Simulation summary

TiGeTe4 [Cmc2_1, No. 36], (010) face by the study of adsorption in BEEF-vdW (on RPBE's structures) -> spread of the adsorption energy of H over BEEF-vdW's ensemble 0.17 eV
stannite-type Cu2HgSnTe4, (001) face by the study of adsorption in BEEF-vdW (on RPBE's structures) -> spread of the adsorption energy of H over BEEF-vdW's ensemble 0.14 eV
Zr2Se [P6_3/mmc, No. 194], (0001) face, slab: large by the study of adsorption in BEEF-vdW (on RPBE's structures) -> spread of the adsorption energy of H over BEEF-vdW's ensemble 0.08 eV
ScNi5 [P6/mmm, No. 191], (10-10) face by the study of adsorption in BEEF-vdW (on RPBE's structures) -> spread of the adsorption energy of H over BEEF-vdW's ensemble 0.09 eV, spread of the adsorption energy of S over BEEF-vdW's ensemble 0.15 eV, spread of the adsorption energy of H less that of S over BEEF-vdW's ensemble 0.15 eV